α-cristobalite SiO2(101) surface with 4.9 single silanol groups/nm², reaction O-W(NtBu)2(NMe2)* + NH2 → O-W(NtBu)2(NMeCH2)* + NH3 (hydrogen abstraction by a radical; following O-H* + W(NtBu)2(NMe2)2 → O-W(NtBu)2(NMe2)* + HNMe2; the grafted W is bonded to one O of the surface), lateral cell size 1.63 nm² by r²SCAN+rVV10 (remark: no other adsorption site was searched) → ZPE contribution to the adsorption energy of the intact reactant 0.04 eV
3C-SiC(001)-2×1, otherwise covered with H, reaction Al(CH3)3(g) → Al(CH3)2* + CH3* (dissociative adsorption) at the two atoms of one dimer (bare Si and bare Si), lateral cell area of 1.52 nm² by r²SCAN+rVV10 → change in zero-point energy on adsorption, before reaction 0.08 eV, difference in zero-point energy between the product and the separated reactants (product minus reactants) 0.09 eV